First-principles data

V9S8 (P1), neutral V vacancy (site 9 of 9), 34-atom cell, V-rich by TM (remark: doubtful: it includes the strain energy of another functional's geometry) => energy of formation 2.24 eV
FeB-type YCu (#62), neutral copper self-interstitial, in the copper-rich limit, using a cell of 32 atoms by DFT-PBEsol => energy of formation 1.07 eV
PbPdO2 (Imma), neutral Pb-on-Pd antisite, 32-atom cell, from the pure elements by r2SCAN+rVV10 => energy of formation 0.46 eV
TaPtAl (F-43m), neutral Pt-on-Ta antisite, 24-atom cell, from the pure elements by hybrid DFT (HSE06) (remark: doubtful: it includes the strain energy of another functional's geometry) => energy of formation 3.05 eV
SrCr2As2 (#139), neutral chromium vacancy, 25-atom cell, chemical potentials of the pure elements by OFR2 (remark: not the ground state; doubtful: it includes the strain energy of another functional's geometry) => energy of formation 0.25 eV
MnCo5Al4 (#123), neutral aluminum vacancy (site 2 of 2), 40-atom cell, chemical potentials of the pure elements by DFT-PBEsol => energy of formation 3.63 eV
Sr2NiCuAs2 (P-6m2), neutral C interstitial, 24-atom cell, from the pure elements by DFT (r2SCAN) (remark: doubtful) => energy of formation 2.53 eV
LaAgOSe (P4/nmm), neutral H interstitial, 32-atom cell, from the pure elements by DFT (LDA) (remark: doubtful: it includes the strain energy of another functional's geometry) => energy of formation 1.59 eV
Cd2Zn6S5Se3 (#156), neutral selenium-on-sulfur antisite (site 2 of 5), 48-atom cell, chemical potentials of the pure elements by DFT (r2SCAN) => energy of formation 0.23 eV
K5AgO2Cl2 (#65), neutral potassium vacancy (13-fold site), 30-atom cell, chemical potentials of the pure elements by DFT (LDA) (remark: doubtful: it includes the strain energy of another functional's geometry) => energy of formation 2.94 eV
Nb2W2S7Te (#156), neutral tellurium-on-sulfur antisite (site 1 of 7), 36-atom cell, chemical potentials of the pure elements by HSE06+D3(BJ) (remark: doubtful: it includes the strain energy of another functional's geometry) => energy of formation 1.16 eV
Sc4InBiO (#11), neutral oxygen vacancy, 28-atom cell, chemical potentials of the pure elements by hybrid DFT (HSE06) (remark: doubtful: it includes the strain energy of another functional's geometry) => energy of formation 5.82 eV
PtCuAl4 (#12), neutral platinum-on-aluminum antisite (next to 1 Cu and 3 Pt), 36-atom cell, chemical potentials of the pure elements by DFT (LDA) (remark: doubtful: it includes the strain energy of another functional's geometry) => energy of formation 0.83 eV
Ni3CuAl4 (#229), neutral aluminum vacancy, 32-atom cell, chemical potentials of the pure elements by DFT-PBEsol => energy of formation 2.33 eV
Ti4CO5 (#2), neutral oxygen vacancy (site 1 of 3), 30-atom cell, chemical potentials of the pure elements by DFT-PBEsol => energy of formation 5.35 eV
Sn3S4Se2, neutral selenium-on-tin antisite (next to 5 S and 1 Se) in a sheet, 27-atom cell, chemical potentials of the pure elements by DFT-PBEsol => energy of formation 1.94 eV